Relaxed structures from a DFT study of the reaction SiHCl2* → SiCl2* + H* (decomposition of an adsorbed fragment; the group's H moves to a surface Si atom that is three or more bonds from its site, and its Si atom bonds to a surface Si atom that is two bonds from its site) at the two atoms of one dimer (Si-SiHCl2 and Si-H) on otherwise clean Si(001)-2×1

They can include metastable forms and reference structures, such as a clean host or a free molecule. Learned potentials proposed many of the starting structures, and made any amorphous part.

A slab (Cl2H34Si113), relaxed in r2SCAN+rVV10 with the first 64 atoms held:
149
Lattice="15.3748 0 0 0 15.3748 0 0 0 25" pbc="T T F"
H 1.922 0.789 6
H 5.766 0.789 6
H 9.609 0.789 6
H 13.453 0.789 6
H 1.922 3.055 6
H 5.766 3.055 6
H 9.609 3.055 6
H 13.453 3.055 6
H 1.922 4.633 6
H 5.766 4.633 6
H 9.609 4.633 6
H 13.453 4.633 6
H 1.922 6.899 6
H 5.766 6.899 6
H 9.609 6.899 6
H 13.453 6.899 6
H 1.922 8.476 6
H 5.766 8.476 6
H 9.609 8.476 6
H 13.453 8.476 6
H 1.922 10.742 6
H 5.766 10.742 6
H 9.609 10.742 6
H 13.453 10.742 6
H 1.922 12.32 6
H 5.766 12.32 6
H 9.609 12.32 6
H 13.453 12.32 6
H 1.922 14.586 6
H 5.766 14.586 6
H 9.609 14.586 6
H 13.453 14.586 6
Si 1.922 1.922 6.968
Si 5.766 1.922 6.968
Si 9.609 1.922 6.968
Si 13.453 1.922 6.968
Si 1.922 5.766 6.968
Si 5.766 5.766 6.968
Si 9.609 5.766 6.968
Si 13.453 5.766 6.968
Si 1.922 9.609 6.968
Si 5.766 9.609 6.968
Si 9.609 9.609 6.968
Si 13.453 9.609 6.968
Si 1.922 13.453 6.968
Si 5.766 13.453 6.968
Si 9.609 13.453 6.968
Si 13.453 13.453 6.968
Si 0 1.922 8.327
Si 3.844 1.922 8.327
Si 7.687 1.922 8.327
Si 11.531 1.922 8.327
Si 0 5.766 8.327
Si 3.844 5.766 8.327
Si 7.687 5.766 8.327
Si 11.531 5.766 8.327
Si 0 9.609 8.327
Si 3.844 9.609 8.327
Si 7.687 9.609 8.327
Si 11.531 9.609 8.327
Si 0 13.453 8.327
Si 3.844 13.453 8.327
Si 7.687 13.453 8.327
Si 11.531 13.453 8.327
Si 3.862 0 9.69
Si 7.623 0 9.685
Si 11.544 -0.001 9.688
Si 15.311 0 9.681
Si 3.903 3.842 9.681
Si 7.67 3.843 9.687
Si 11.588 3.845 9.687
Si 15.354 3.844 9.684
Si 3.858 7.687 9.685
Si 7.629 7.687 9.679
Si 11.559 7.686 9.678
Si 15.312 7.688 9.681
Si 3.904 11.534 9.68
Si 7.672 11.533 9.686
Si 11.592 11.531 9.685
Si 15.357 11.532 9.685
Si 1.89 0 10.941
Si 1.949 3.842 10.939
Si 1.889 7.688 10.942
Si 9.59 7.685 10.924
Si 1.951 11.532 10.941
Si 9.637 11.532 10.948
Si 9.574 15.371 10.949
Si 9.633 3.846 10.954
Si 13.425 -0.001 11.14
Si 5.79 3.835 11.139
Si 13.479 3.848 11.143
Si 5.742 7.686 11.133
Si 13.431 7.688 11.143
Si 5.79 11.542 11.135
Si 13.482 11.529 11.142
Si 5.741 -0.001 11.152
Si 9.654 9.6 12.244
Si 1.921 1.922 12.268
Si 9.612 1.919 12.278
Si 1.919 5.762 12.265
Si 9.643 5.777 12.26
Si 1.922 9.612 12.268
Si 1.923 13.454 12.268
Si 9.612 13.45 12.286
Si 13.457 1.922 12.546
Si 5.747 5.761 12.536
Si 5.748 9.615 12.529
Si 13.457 13.452 12.547
Si 5.767 1.921 12.565
Si 13.449 5.767 12.554
Si 13.451 9.611 12.552
Si 5.77 13.453 12.565
Si 7.803 9.586 13.722
Si 0.105 1.817 13.803
Si 7.8 1.8 13.822
Si 3.732 2.032 13.809
Si 11.435 2.021 13.805
Si 3.728 5.659 13.799
Si 11.413 5.712 13.797
Si 7.792 5.79 13.754
Si 0.105 5.875 13.802
Si 0.106 9.502 13.804
Si 3.735 9.72 13.802
Si 11.415 9.672 13.791
Si 3.734 13.349 13.809
Si 11.437 13.343 13.811
Si 0.107 13.558 13.803
Si 7.799 13.561 13.832
Si 2.839 0.003 14.539
Si 0.988 3.847 14.538
Si 8.735 3.805 14.544
Si 2.857 7.691 14.538
Si 0.992 11.529 14.539
Si 10.56 15.368 14.55
Si 8.734 11.555 14.562
Si 8.486 7.696 14.955
Si 10.889 7.696 14.971
Si 10.948 3.86 15.232
Si 10.958 11.508 15.248
Si 0.615 0 15.264
Si 3.212 3.85 15.267
Si 0.631 7.688 15.265
Si 3.216 11.531 15.265
Si 8.335 15.371 15.279
H 11.364 7.698 16.386
Cl 5.482 7.41 16.893
Si 7.491 7.874 17.052
Cl 7.663 9.821 17.695
H 8.03 7.011 18.124

A slab (Cl2H34Si113), relaxed in r2SCAN+rVV10 with the first 64 atoms held:
149
Lattice="15.3748 0 0 0 15.3748 0 0 0 25" pbc="T T F"
H 1.922 0.789 6
H 5.766 0.789 6
H 9.609 0.789 6
H 13.453 0.789 6
H 1.922 3.055 6
H 5.766 3.055 6
H 9.609 3.055 6
H 13.453 3.055 6
H 1.922 4.633 6
H 5.766 4.633 6
H 9.609 4.633 6
H 13.453 4.633 6
H 1.922 6.899 6
H 5.766 6.899 6
H 9.609 6.899 6
H 13.453 6.899 6
H 1.922 8.476 6
H 5.766 8.476 6
H 9.609 8.476 6
H 13.453 8.476 6
H 1.922 10.742 6
H 5.766 10.742 6
H 9.609 10.742 6
H 13.453 10.742 6
H 1.922 12.32 6
H 5.766 12.32 6
H 9.609 12.32 6
H 13.453 12.32 6
H 1.922 14.586 6
H 5.766 14.586 6
H 9.609 14.586 6
H 13.453 14.586 6
Si 1.922 1.922 6.968
Si 5.766 1.922 6.968
Si 9.609 1.922 6.968
Si 13.453 1.922 6.968
Si 1.922 5.766 6.968
Si 5.766 5.766 6.968
Si 9.609 5.766 6.968
Si 13.453 5.766 6.968
Si 1.922 9.609 6.968
Si 5.766 9.609 6.968
Si 9.609 9.609 6.968
Si 13.453 9.609 6.968
Si 1.922 13.453 6.968
Si 5.766 13.453 6.968
Si 9.609 13.453 6.968
Si 13.453 13.453 6.968
Si 0 1.922 8.327
Si 3.844 1.922 8.327
Si 7.687 1.922 8.327
Si 11.531 1.922 8.327
Si 0 5.766 8.327
Si 3.844 5.766 8.327
Si 7.687 5.766 8.327
Si 11.531 5.766 8.327
Si 0 9.609 8.327
Si 3.844 9.609 8.327
Si 7.687 9.609 8.327
Si 11.531 9.609 8.327
Si 0 13.453 8.327
Si 3.844 13.453 8.327
Si 7.687 13.453 8.327
Si 11.531 13.453 8.327
Si 3.863 0 9.69
Si 7.623 0.001 9.686
Si 11.544 0.001 9.688
Si 15.312 0 9.681
Si 3.904 3.841 9.68
Si 7.672 3.842 9.686
Si 11.592 3.844 9.685
Si 15.357 3.843 9.684
Si 3.858 7.688 9.686
Si 7.629 7.688 9.679
Si 11.559 7.688 9.678
Si 15.312 7.687 9.681
Si 3.903 11.533 9.681
Si 7.67 11.532 9.687
Si 11.588 11.53 9.687
Si 15.355 11.532 9.684
Si 1.891 0 10.942
Si 9.575 0.004 10.949
Si 1.951 3.843 10.94
Si 9.637 3.843 10.948
Si 1.889 7.687 10.943
Si 9.59 7.69 10.925
Si 1.949 11.533 10.94
Si 9.633 11.529 10.954
Si 13.425 0.001 11.14
Si 5.79 3.833 11.136
Si 13.482 3.847 11.141
Si 5.742 7.688 11.134
Si 13.431 7.686 11.143
Si 5.79 11.54 11.139
Si 13.479 11.527 11.142
Si 5.741 0.001 11.152
Si 9.654 5.775 12.245
Si 1.923 1.922 12.268
Si 9.612 1.925 12.285
Si 1.922 5.762 12.268
Si 1.918 9.612 12.265
Si 9.642 9.598 12.259
Si 1.92 13.453 12.269
Si 9.612 13.456 12.277
Si 13.457 1.923 12.546
Si 5.748 5.759 12.529
Si 5.746 9.613 12.537
Si 13.457 13.453 12.544
Si 5.77 1.922 12.567
Si 13.451 5.764 12.551
Si 13.449 9.608 12.553
Si 5.767 13.453 12.564
Si 7.803 5.787 13.724
Si 0.107 1.817 13.802
Si 7.8 1.814 13.831
Si 3.733 2.029 13.81
Si 11.438 2.033 13.81
Si 3.734 5.656 13.803
Si 11.416 5.703 13.791
Si 0.105 5.872 13.803
Si 0.103 9.499 13.804
Si 7.791 9.584 13.754
Si 3.727 9.717 13.799
Si 11.414 9.662 13.795
Si 3.732 13.345 13.811
Si 11.436 13.356 13.803
Si 0.104 13.556 13.804
Si 7.8 13.573 13.821
Si 2.84 0 14.539
Si 10.561 0.008 14.549
Si 0.993 3.845 14.539
Si 2.856 7.685 14.537
Si 0.986 11.526 14.539
Si 8.736 11.568 14.544
Si 8.735 3.819 14.563
Si 8.486 7.678 14.955
Si 10.89 7.68 14.97
Si 10.96 3.867 15.249
Si 10.952 11.515 15.229
Si 0.616 0 15.263
Si 8.337 0.002 15.276
Si 3.217 3.846 15.27
Si 0.63 7.685 15.266
Si 3.21 11.526 15.267
H 11.365 7.679 16.385
Cl 5.479 7.921 16.894
Si 7.497 7.498 17.054
Cl 7.706 5.559 17.712
H 8.02 8.38 18.118

A slab (Cl2H34Si113), relaxed in r2SCAN+rVV10 with the first 64 atoms held:
149
Lattice="15.3748 0 0 0 15.3748 0 0 0 25" pbc="T T F"
H 1.922 0.789 6
H 5.766 0.789 6
H 9.609 0.789 6
H 13.453 0.789 6
H 1.922 3.055 6
H 5.766 3.055 6
H 9.609 3.055 6
H 13.453 3.055 6
H 1.922 4.633 6
H 5.766 4.633 6
H 9.609 4.633 6
H 13.453 4.633 6
H 1.922 6.899 6
H 5.766 6.899 6
H 9.609 6.899 6
H 13.453 6.899 6
H 1.922 8.476 6
H 5.766 8.476 6
H 9.609 8.476 6
H 13.453 8.476 6
H 1.922 10.742 6
H 5.766 10.742 6
H 9.609 10.742 6
H 13.453 10.742 6
H 1.922 12.32 6
H 5.766 12.32 6
H 9.609 12.32 6
H 13.453 12.32 6
H 1.922 14.586 6
H 5.766 14.586 6
H 9.609 14.586 6
H 13.453 14.586 6
Si 1.922 1.922 6.968
Si 5.766 1.922 6.968
Si 9.609 1.922 6.968
Si 13.453 1.922 6.968
Si 1.922 5.766 6.968
Si 5.766 5.766 6.968
Si 9.609 5.766 6.968
Si 13.453 5.766 6.968
Si 1.922 9.609 6.968
Si 5.766 9.609 6.968
Si 9.609 9.609 6.968
Si 13.453 9.609 6.968
Si 1.922 13.453 6.968
Si 5.766 13.453 6.968
Si 9.609 13.453 6.968
Si 13.453 13.453 6.968
Si 0 1.922 8.327
Si 3.844 1.922 8.327
Si 7.687 1.922 8.327
Si 11.531 1.922 8.327
Si 0 5.766 8.327
Si 3.844 5.766 8.327
Si 7.687 5.766 8.327
Si 11.531 5.766 8.327
Si 0 9.609 8.327
Si 3.844 9.609 8.327
Si 7.687 9.609 8.327
Si 11.531 9.609 8.327
Si 0 13.453 8.327
Si 3.844 13.453 8.327
Si 7.687 13.453 8.327
Si 11.531 13.453 8.327
Si 3.879 0 9.693
Si 7.653 0.001 9.695
Si 11.576 0 9.675
Si 15.33 0 9.677
Si 3.89 3.844 9.675
Si 7.65 3.844 9.68
Si 11.569 3.842 9.694
Si 15.344 3.842 9.692
Si 3.877 7.688 9.693
Si 7.639 7.688 9.686
Si 11.569 7.688 9.671
Si 15.329 7.687 9.673
Si 3.89 11.531 9.676
Si 7.65 11.53 9.681
Si 11.567 11.532 9.695
Si 15.341 11.533 9.691
Si 1.905 0.002 10.941
Si 9.629 0 10.942
Si 1.942 3.846 10.943
Si 1.902 7.689 10.939
Si 9.613 7.69 10.925
Si 1.939 11.534 10.94
Si 9.601 3.844 10.954
Si 9.6 11.529 10.957
Si 13.451 -0.001 11.131
Si 5.768 3.844 11.127
Si 13.447 7.688 11.12
Si 5.768 11.528 11.13
Si 5.764 -0.001 11.156
Si 13.458 3.837 11.152
Si 5.758 7.688 11.157
Si 13.455 11.537 11.153
Si 1.922 1.923 12.269
Si 9.611 1.918 12.278
Si 1.923 5.769 12.269
Si 9.581 5.778 12.252
Si 1.919 9.613 12.263
Si 9.577 9.597 12.262
Si 1.92 13.455 12.269
Si 9.61 13.458 12.278
Si 5.761 1.933 12.549
Si 5.765 5.752 12.549
Si 13.468 5.775 12.535
Si 13.465 9.599 12.539
Si 5.76 13.44 12.549
Si 13.452 1.908 12.557
Si 5.766 9.621 12.556
Si 13.449 13.466 12.558
Si 0.108 1.809 13.805
Si 11.426 1.792 13.82
Si 3.736 2.036 13.806
Si 7.786 2.022 13.804
Si 3.738 5.657 13.801
Si 7.804 5.697 13.779
Si 11.422 5.805 13.751
Si 0.11 5.881 13.806
Si 0.11 9.494 13.804
Si 11.419 9.567 13.76
Si 3.732 9.719 13.794
Si 7.803 9.675 13.793
Si 3.735 13.337 13.805
Si 7.786 13.347 13.804
Si 0.105 13.566 13.804
Si 11.422 13.577 13.82
Si 2.864 -0.001 14.537
Si 0.983 3.844 14.535
Si 10.506 3.806 14.53
Si 2.865 7.688 14.542
Si 0.984 11.53 14.532
Si 10.498 11.565 14.538
Si 8.665 15.372 14.549
Si 8.342 7.681 14.945
Si 10.74 7.681 15.011
Si 8.295 3.859 15.221
Si 8.289 11.517 15.234
Si 0.641 -0.001 15.264
Si 3.205 3.849 15.263
Si 0.634 7.688 15.276
Si 3.205 11.523 15.262
Si 10.89 15.373 15.287
H 11.294 7.676 16.394
Cl 5.465 8.317 16.919
Si 7.429 7.677 17.09
H 7.379 6.366 17.77
Cl 8.429 8.971 18.33

A slab (Cl2H34Si113), relaxed in r2SCAN+rVV10 with the first 64 atoms held:
149
Lattice="15.3748 0 0 0 15.3748 0 0 0 25" pbc="T T F"
H 1.922 0.789 6
H 5.766 0.789 6
H 9.609 0.789 6
H 13.453 0.789 6
H 1.922 3.055 6
H 5.766 3.055 6
H 9.609 3.055 6
H 13.453 3.055 6
H 1.922 4.633 6
H 5.766 4.633 6
H 9.609 4.633 6
H 13.453 4.633 6
H 1.922 6.899 6
H 5.766 6.899 6
H 9.609 6.899 6
H 13.453 6.899 6
H 1.922 8.476 6
H 5.766 8.476 6
H 9.609 8.476 6
H 13.453 8.476 6
H 1.922 10.742 6
H 5.766 10.742 6
H 9.609 10.742 6
H 13.453 10.742 6
H 1.922 12.32 6
H 5.766 12.32 6
H 9.609 12.32 6
H 13.453 12.32 6
H 1.922 14.586 6
H 5.766 14.586 6
H 9.609 14.586 6
H 13.453 14.586 6
Si 1.922 1.922 6.968
Si 5.766 1.922 6.968
Si 9.609 1.922 6.968
Si 13.453 1.922 6.968
Si 1.922 5.766 6.968
Si 5.766 5.766 6.968
Si 9.609 5.766 6.968
Si 13.453 5.766 6.968
Si 1.922 9.609 6.968
Si 5.766 9.609 6.968
Si 9.609 9.609 6.968
Si 13.453 9.609 6.968
Si 1.922 13.453 6.968
Si 5.766 13.453 6.968
Si 9.609 13.453 6.968
Si 13.453 13.453 6.968
Si 0 1.922 8.327
Si 3.844 1.922 8.327
Si 7.687 1.922 8.327
Si 11.531 1.922 8.327
Si 0 5.766 8.327
Si 3.844 5.766 8.327
Si 7.687 5.766 8.327
Si 11.531 5.766 8.327
Si 0 9.609 8.327
Si 3.844 9.609 8.327
Si 7.687 9.609 8.327
Si 11.531 9.609 8.327
Si 0 13.453 8.327
Si 3.844 13.453 8.327
Si 7.687 13.453 8.327
Si 11.531 13.453 8.327
Si 3.879 0 9.693
Si 7.653 0 9.695
Si 11.575 0 9.675
Si 15.329 0 9.677
Si 3.891 3.844 9.675
Si 7.65 3.845 9.681
Si 11.567 3.843 9.695
Si 15.342 3.842 9.691
Si 3.877 7.687 9.693
Si 7.639 7.687 9.686
Si 11.569 7.687 9.671
Si 15.329 7.688 9.674
Si 3.89 11.531 9.675
Si 7.65 11.531 9.68
Si 11.569 11.533 9.694
Si 15.344 11.533 9.692
Si 1.905 -0.001 10.941
Si 9.629 0 10.943
Si 1.94 3.841 10.94
Si 1.902 7.686 10.94
Si 9.613 7.685 10.925
Si 1.942 11.53 10.943
Si 9.6 3.846 10.957
Si 9.601 11.53 10.953
Si 13.45 0.001 11.131
Si 5.768 3.848 11.13
Si 13.447 7.687 11.121
Si 5.768 11.531 11.127
Si 5.764 0.001 11.156
Si 13.456 3.838 11.153
Si 5.758 7.687 11.157
Si 13.458 11.539 11.152
Si 1.92 1.92 12.269
Si 9.61 1.917 12.278
Si 1.92 5.762 12.264
Si 9.577 5.777 12.261
Si 1.923 9.607 12.269
Si 9.581 9.597 12.252
Si 1.922 13.452 12.269
Si 9.61 13.456 12.278
Si 5.76 1.935 12.549
Si 13.464 5.776 12.539
Si 5.765 9.623 12.549
Si 13.469 9.601 12.535
Si 5.761 13.442 12.549
Si 13.449 1.909 12.558
Si 5.766 5.754 12.555
Si 13.451 13.467 12.557
Si 0.106 1.809 13.805
Si 11.423 1.799 13.82
Si 3.735 2.04 13.806
Si 7.785 2.027 13.804
Si 3.732 5.658 13.794
Si 7.803 5.699 13.793
Si 11.419 5.808 13.761
Si 0.11 5.879 13.803
Si 0.111 9.494 13.807
Si 11.422 9.571 13.751
Si 3.738 9.72 13.801
Si 7.803 9.677 13.778
Si 3.736 13.341 13.804
Si 7.786 13.352 13.804
Si 0.107 13.566 13.804
Si 11.425 13.583 13.82
Si 2.864 0.003 14.537
Si 8.664 0.003 14.549
Si 0.983 3.844 14.533
Si 10.498 3.81 14.539
Si 2.866 7.688 14.543
Si 0.984 11.53 14.535
Si 10.505 11.569 14.53
Si 8.342 7.693 14.944
Si 10.74 7.695 15.011
Si 8.288 3.857 15.234
Si 8.294 11.515 15.223
Si 0.641 0 15.264
Si 10.889 0.003 15.287
Si 3.205 3.854 15.263
Si 0.636 7.686 15.274
Si 3.206 11.529 15.263
H 11.294 7.7 16.394
Cl 5.469 7.04 16.917
Si 7.428 7.695 17.088
H 7.368 9.007 17.765
Cl 8.437 6.411 18.332

A slab (Cl2H34Si113), relaxed in r2SCAN+rVV10 with the first 64 atoms held:
149
Lattice="15.3748 0 0 0 15.3748 0 0 0 25" pbc="T T F"
H 1.922 0.789 6
H 5.766 0.789 6
H 9.609 0.789 6
H 13.453 0.789 6
H 1.922 3.055 6
H 5.766 3.055 6
H 9.609 3.055 6
H 13.453 3.055 6
H 1.922 4.633 6
H 5.766 4.633 6
H 9.609 4.633 6
H 13.453 4.633 6
H 1.922 6.899 6
H 5.766 6.899 6
H 9.609 6.899 6
H 13.453 6.899 6
H 1.922 8.476 6
H 5.766 8.476 6
H 9.609 8.476 6
H 13.453 8.476 6
H 1.922 10.742 6
H 5.766 10.742 6
H 9.609 10.742 6
H 13.453 10.742 6
H 1.922 12.32 6
H 5.766 12.32 6
H 9.609 12.32 6
H 13.453 12.32 6
H 1.922 14.586 6
H 5.766 14.586 6
H 9.609 14.586 6
H 13.453 14.586 6
Si 1.922 1.922 6.968
Si 5.766 1.922 6.968
Si 9.609 1.922 6.968
Si 13.453 1.922 6.968
Si 1.922 5.766 6.968
Si 5.766 5.766 6.968
Si 9.609 5.766 6.968
Si 13.453 5.766 6.968
Si 1.922 9.609 6.968
Si 5.766 9.609 6.968
Si 9.609 9.609 6.968
Si 13.453 9.609 6.968
Si 1.922 13.453 6.968
Si 5.766 13.453 6.968
Si 9.609 13.453 6.968
Si 13.453 13.453 6.968
Si 0 1.922 8.327
Si 3.844 1.922 8.327
Si 7.687 1.922 8.327
Si 11.531 1.922 8.327
Si 0 5.766 8.327
Si 3.844 5.766 8.327
Si 7.687 5.766 8.327
Si 11.531 5.766 8.327
Si 0 9.609 8.327
Si 3.844 9.609 8.327
Si 7.687 9.609 8.327
Si 11.531 9.609 8.327
Si 0 13.453 8.327
Si 3.844 13.453 8.327
Si 7.687 13.453 8.327
Si 11.531 13.453 8.327
Si 3.877 0 9.691
Si 7.652 0 9.692
Si 11.578 0 9.671
Si 15.329 0 9.677
Si 3.891 3.844 9.675
Si 7.652 3.845 9.681
Si 11.566 3.843 9.695
Si 15.343 3.843 9.693
Si 3.877 7.687 9.693
Si 7.639 7.688 9.687
Si 11.567 7.687 9.672
Si 15.328 7.688 9.675
Si 3.891 11.531 9.675
Si 7.652 11.53 9.681
Si 11.566 11.532 9.695
Si 15.342 11.532 9.693
Si 1.904 0.001 10.941
Si 9.631 0 10.931
Si 1.942 3.845 10.942
Si 1.902 7.688 10.94
Si 9.612 7.687 10.928
Si 1.942 11.532 10.942
Si 9.601 3.848 10.959
Si 9.601 11.526 10.959
Si 13.451 0 11.13
Si 5.769 3.847 11.129
Si 13.445 7.688 11.121
Si 5.769 11.528 11.129
Si 5.762 0 11.151
Si 13.455 3.838 11.153
Si 5.758 7.688 11.159
Si 13.455 11.538 11.153
Si 1.921 1.922 12.269
Si 9.616 1.912 12.27
Si 1.921 5.767 12.269
Si 9.578 5.78 12.264
Si 1.921 9.609 12.268
Si 9.578 9.594 12.264
Si 1.92 13.454 12.269
Si 9.616 13.462 12.269
Si 5.759 1.932 12.544
Si 13.461 5.775 12.538
Si 13.461 9.6 12.538
Si 5.759 13.443 12.544
Si 13.449 1.908 12.557
Si 5.768 5.753 12.555
Si 5.768 9.622 12.556
Si 13.448 13.467 12.557
Si 0.105 1.808 13.804
Si 11.423 1.791 13.817
Si 3.737 2.036 13.804
Si 7.788 2.015 13.788
Si 3.738 5.656 13.803
Si 7.804 5.703 13.796
Si 11.418 5.808 13.765
Si 0.106 5.877 13.803
Si 0.106 9.497 13.803
Si 11.418 9.567 13.764
Si 3.737 9.721 13.803
Si 7.803 9.672 13.796
Si 3.737 13.341 13.804
Si 7.788 13.359 13.788
Si 0.104 13.567 13.804
Si 11.421 13.584 13.817
Si 2.863 0.001 14.535
Si 8.67 0 14.547
Si 0.98 3.842 14.535
Si 10.503 3.804 14.533
Si 2.859 7.688 14.538
Si 0.98 11.532 14.536
Si 10.502 11.571 14.533
Si 8.339 7.687 14.973
Si 10.74 7.688 15.023
Si 8.294 3.842 15.205
Si 8.293 11.531 15.207
Si 0.641 0 15.264
Si 10.896 0 15.293
Si 3.203 3.846 15.263
Si 0.633 7.687 15.266
Si 3.203 11.53 15.263
H 11.296 7.689 16.405
H 6.023 7.688 17.197
Si 7.505 7.687 17.156
Cl 8.14 6.027 18.185
Cl 8.143 9.345 18.186

A slab (Cl2H34Si113), relaxed in r2SCAN+rVV10 with the first 64 atoms held:
149
Lattice="15.3748 0 0 0 15.3748 0 0 0 25" pbc="T T F"
H 1.922 0.789 6
H 5.766 0.789 6
H 9.609 0.789 6
H 13.453 0.789 6
H 1.922 3.055 6
H 5.766 3.055 6
H 9.609 3.055 6
H 13.453 3.055 6
H 1.922 4.633 6
H 5.766 4.633 6
H 9.609 4.633 6
H 13.453 4.633 6
H 1.922 6.899 6
H 5.766 6.899 6
H 9.609 6.899 6
H 13.453 6.899 6
H 1.922 8.476 6
H 5.766 8.476 6
H 9.609 8.476 6
H 13.453 8.476 6
H 1.922 10.742 6
H 5.766 10.742 6
H 9.609 10.742 6
H 13.453 10.742 6
H 1.922 12.32 6
H 5.766 12.32 6
H 9.609 12.32 6
H 13.453 12.32 6
H 1.922 14.586 6
H 5.766 14.586 6
H 9.609 14.586 6
H 13.453 14.586 6
Si 1.922 1.922 6.968
Si 5.766 1.922 6.968
Si 9.609 1.922 6.968
Si 13.453 1.922 6.968
Si 1.922 5.766 6.968
Si 5.766 5.766 6.968
Si 9.609 5.766 6.968
Si 13.453 5.766 6.968
Si 1.922 9.609 6.968
Si 5.766 9.609 6.968
Si 9.609 9.609 6.968
Si 13.453 9.609 6.968
Si 1.922 13.453 6.968
Si 5.766 13.453 6.968
Si 9.609 13.453 6.968
Si 13.453 13.453 6.968
Si 0 1.922 8.327
Si 3.844 1.922 8.327
Si 7.687 1.922 8.327
Si 11.531 1.922 8.327
Si 0 5.766 8.327
Si 3.844 5.766 8.327
Si 7.687 5.766 8.327
Si 11.531 5.766 8.327
Si 0 9.609 8.327
Si 3.844 9.609 8.327
Si 7.687 9.609 8.327
Si 11.531 9.609 8.327
Si 0 13.453 8.327
Si 3.844 13.453 8.327
Si 7.687 13.453 8.327
Si 11.531 13.453 8.327
Si 15.307 0.001 9.681
Si 3.906 3.846 9.689
Si 7.669 3.846 9.695
Si 15.347 3.845 9.69
Si 11.568 3.852 9.704
Si 3.859 7.681 9.678
Si 7.635 7.686 9.678
Si 11.572 7.674 9.666
Si 15.323 7.683 9.676
Si 3.899 11.539 9.672
Si 7.665 11.535 9.676
Si 11.604 11.542 9.667
Si 15.364 11.534 9.681
Si 3.868 15.372 9.696
Si 7.629 15.37 9.697
Si 11.526 15.368 9.701
Si 1.888 0.005 10.938
Si 1.947 3.847 10.942
Si 1.897 7.689 10.941
Si 9.61 7.656 10.906
Si 1.954 11.537 10.941
Si 9.647 11.556 10.905
Si 9.612 3.863 10.995
Si 9.564 15.346 10.996
Si 13.417 0.006 11.137
Si 5.737 7.675 11.122
Si 13.443 7.673 11.127
Si 13.486 11.536 11.127
Si 5.779 11.551 11.121
Si 5.796 3.846 11.157
Si 13.466 3.848 11.153
Si 5.748 15.364 11.168
Si 9.71 9.607 12.127
Si 1.915 1.925 12.268
Si 9.592 1.916 12.297
Si 1.916 5.769 12.269
Si 9.597 5.802 12.328
Si 1.942 9.614 12.264
Si 9.547 13.405 12.329
Si 1.912 13.461 12.266
Si 5.742 9.613 12.478
Si 13.495 9.604 12.508
Si 13.453 13.457 12.537
Si 5.761 1.922 12.568
Si 13.443 1.921 12.559
Si 5.758 5.777 12.569
Si 13.438 5.769 12.566
Si 5.773 13.437 12.591
Si 7.865 9.613 13.491
Si 11.457 9.602 13.696
Si 0.101 1.818 13.805
Si 7.783 1.815 13.837
Si 3.726 2.032 13.809
Si 11.415 2.02 13.825
Si 3.727 5.661 13.807
Si 11.399 5.728 13.825
Si 0.101 5.88 13.805
Si 0.122 9.498 13.786
Si 3.754 9.722 13.802
Si 3.723 13.349 13.803
Si 11.421 13.394 13.786
Si 0.095 13.572 13.801
Si 7.76 5.869 13.886
Si 7.78 13.438 13.919
Si 2.842 0.002 14.543
Si 0.984 3.849 14.539
Si 2.861 7.697 14.539
Si 0.977 11.537 14.516
Si 10.494 0.009 14.566
Si 8.693 3.837 14.591
Si 10.861 7.723 14.962
Si 8.468 7.889 14.974
Si 8.394 11.349 14.979
Si 10.793 11.455 14.974
Si 10.913 3.866 15.229
Si 3.19 11.535 15.247
Si 0.616 0.005 15.267
Si 3.208 3.847 15.268
Si 0.634 7.696 15.262
Si 8.288 15.348 15.261
H 11.378 7.799 16.359
H 11.348 11.433 16.358
Si 7.84 9.592 16.543
Cl 5.799 9.505 16.877
Cl 8.767 9.61 18.383
